DFT results

With HSE06, we obtain for the (0001) surface of ZnSbAsO6 (space group #163) (top layer half a layer of Zn, then 3 O, from the bulk band edges) an ionization potential of 8.9 eV.
Calculations on the (010) surface of Ag2TeSeS2 (space group #9) (top layer S, then Ag, from the bulk band edges) with r2SCAN+rVV10 yield an ionization potential of 5.6 eV.